DFT results

| Compound | Symmetry | System | Theory | Remark | Result |
|---|---|---|---|---|---|
| hexagonal MoP | P$\bar{6}$m2 | unsupported 3.02-nm-thick nanosheet with (0001) faces, made, 19 atomic layers, both faces Mo-terminated, with 5.5 O atoms/nm² adsorbed in an ordered layer on the top face | PBEsol on rescaled r2SCAN geometries | - | density of states at the Fermi level (per atom of the conductor) 0.490 states/(eV atom) |
| tetragonal Al$_2$Cu | I4/mcm | random substitution of aluminum by zirconium, 11.9 per 100 lattice sites, or 18% of the Al sites | r2SCAN on PBEsol geometries | many defects may have changed form on relaxing | density of states at the Fermi level 0.38 states/(eV atom) |